crystal & symmetry & case & method & remark & result \\
\hline
tetragonal RhPd$_{5}$ & No. 123 & (101) surface, 5.3 Å film & DFT-r2SCAN & - & electronic density of states near the Fermi level (within about 0.2 eV) 1.967 states/eV per atom \\
Ir2CoZn & I-4m2 & (100) surface, 5.5 Å film & DFT (LDA) & - & electronic density of states near the Fermi level (within about 0.2 eV) 1.562 states/eV per atom; spin polarization near the Fermi level -31.20 %; largest atomic spin magnetic moment 1.454 μB \\
monoclinic TaSn$_{2}$Se$_{6}$ & No. 12 & ultrathin sheet, 2 layers & HSE06+D3(BJ) & - & electronic density of states near the Fermi level (within about 0.2 eV) 0.146 states/eV per atom \\
monoclinic Sr$_{3}$Pt$_{4}$Ge$_{2}$ & No. 12 & - & DFT-r2SCAN & - & electronic density of states near the Fermi level (within about 0.2 eV) 0.393 states/eV per atom \\
cubic HfFeIrGa & No. 216 & (110) surface, 4.3 Å film & DFT-PBEsol & - & electronic density of states near the Fermi level (within about 0.2 eV) 1.050 states/eV per atom; spin polarization near the Fermi level -64.17 %; largest atomic spin magnetic moment 1.681 μB \\
orthorhombic Ag$_{5}$Cu & No. 38 & - & DFT-HSE06 & - & electronic density of states near the Fermi level (within about 0.2 eV) 0.248 states/eV per atom \\
rhombohedral Sc$_{4}$PdNi$_{3}$ & No. 166 & - & HSEsol & - & electronic density of states near the Fermi level (within about 0.2 eV) 0.535 states/eV per atom \\
trigonal Ta$_{4}$Al$_{2}$CN & No. 164 & (11-20) surface, 4.5 Å film & r2SCAN+SOC & - & electronic density of states near the Fermi level (within about 0.2 eV) 0.439 states/eV per atom \\
Ba8Pt3Pd2 & C2/m & (110) surface, 7.6 Å film & r2SCAN+rVV10+SOC & - & electronic density of states near the Fermi level (within about 0.2 eV) 0.618 states/eV per atom \\
tetragonal MgAgSn & No. 139 & (110) surface, 9.0 Å film & r2SCAN+SOC & - & electronic density of states near the Fermi level (within about 0.2 eV) 0.265 states/eV per atom \\
orthorhombic Y$_{2}$InN & No. 63 & - & TM & - & electronic density of states near the Fermi level (within about 0.2 eV) 0.693 states/eV per atom \\
tetragonal CaMgPt$_{2}$Al & No. 119 & (100) surface, 6.1 Å film & DFT-r2SCAN & doubtful & electronic density of states near the Fermi level (within about 0.2 eV) 0.304 states/eV per atom \\
hexagonal Sc$_{6}$Sn$_{2}$Si & No. 189 & - & SOGGA & - & electronic density of states near the Fermi level (within about 0.2 eV) 1.460 states/eV per atom \\
triclinic FePdNi$_{3}$ & No. 2 & (001) surface, 10.7 Å film & HSE12s & - & electronic density of states near the Fermi level (within about 0.2 eV) 0.242 states/eV per atom; spin polarization near the Fermi level -7.73 %; largest atomic spin magnetic moment 3.644 μB \\
rhombohedral NiAl$_{6}$ & No. 148 & - & DFT-r2SCAN & - & electronic density of states near the Fermi level (within about 0.2 eV) 0.363 states/eV per atom \\
orthorhombic CrPd$_{5}$Au$_{6}$ & No. 71 & (001) surface, 11.9 Å film & DFT-PBEsol & not the ground state & electronic density of states near the Fermi level (within about 0.2 eV) 0.787 states/eV per atom; spin polarization near the Fermi level 37.46 %; largest atomic spin magnetic moment 3.336 μB \\